Simulation summary

We ran WC on trigonal Ca1 In1 Ni2 Zn2 [P$\bar{3}$m1] and found that its theoretical band gap E$_g$ is 0.00 eV.
When Cs2AgRhF6 [Fm-3m] is calculated with mBJ, the theoretical band gap E$_g$ is 3.11 eV.